DFT results

| Compound | System | Method | Remark | Work function [eV] |
|---|---|---|---|---|
| bare Ru(10-10) surface | full inhibitor layer of aniline (bound by aniline → C6H6N* + ½ H2), supercell area 0.92 nm², surface density 3.3 molecules per nm² | r²SCAN+rVV10 | this form may be reached only by further steps | 3.46 |
| bare TiN(100) surface | inhibitor layer of tris(dimethylamino)(methyl)silane (bound by SiMe(NMe2)3 → SiC7H20N3* + ½ H2), supercell area 1.78 nm², surface density 0.6 molecules per nm² | r²SCAN+rVV10 | its electronic state is in doubt; this layer may not form | 2.42 |
| bare β-Mo2N(001) | 1.44 nm² of surface per supercell | r²SCAN+rVV10 | r2SCAN+rVV10's magnetism here may be an artefact; the slab has a lower form | 3.78 |
| bare W(110) | full inhibitor layer of aniline (bound by aniline → C6H6N* + ½ H2), 1.48 nm² cell, 2.7 molecules per nm² | r²SCAN+rVV10 | - | 3.13 |